{"formula": "hydrogenated amorphous silicon, with 10% H (modelled as H12Si108)", "case": "reaction Si-Si + HBr → Si-Br + H-Si of one molecule with one Si-Si bond, lowest found in a search over such bonds", "xc": "r²SCAN on r²SCAN+rVV10 geometries", "remark": "barely checked against measurements; a learned potential made the glass; some cells of the glass have a lower form; probably about 0.2 eV too low, to judge by coupled cluster on molecules; the molecule may have easier ways to react; the attacked bond doesn't fully break", "transition-state energy (relative to the free gas and the empty glass) [eV]": 0.22}
{"formula": "Ir(CH2CHCHCH2)Cp adsorbed on Ir(100)", "xc": "RPBE//rev-vdW-DF2", "remark": "the same calculation in rev-vdW-DF2 missed its lab check", "formation energy (against Ir(CH2CHCHCH2)Cp(g)) [eV]": 0.16, "formation energy (against Ir(s), CH4(g) and H2(g)) [eV]": 12.37}
{"formula": "isolated tantalum adatom on the (0001) surface of titanium subjected to 3% tensile biaxial strain", "xc": "DFT-PBEsol", "remark": "functionals disagree on its spin", "distance to the nearest Ti atom (at the easiest hop's saddle) [Å]": 2.38, "height above the clean surface's outermost atom (at the easiest hop's saddle) [Å]": 1.58, "magnitude of its Hirshfeld spin moment (at the easiest hop's saddle) [μB]": 0.16}
{"formula": "SiH₄* on CsCl-structured RuSi(110), Ru/Si-terminated, precovered with 13.4 O nm⁻²", "case": "supercell area of 0.97 nm²", "xc": "rev-vdW-DF2", "remark": "this method missed its lab check on clean surfaces; the surface itself rearranges; the layer rearranges into a lower form than its reference; it may split as it lands; an adsorbed state may be short-lived; may include a further rebuilding of the surface; it binds differently on the clean surface", "change in adsorption energy from the clean surface (positive if weaker) [eV]": 1.32}